Task: estimate the ωB97M-V without VV10//ωB97X-D3(BJ) result for gaseous ClO (name: chlorine monoxide) (remark: not checked against measurements).
Answer: orientationally averaged static electronic polarizability 3.08 Å3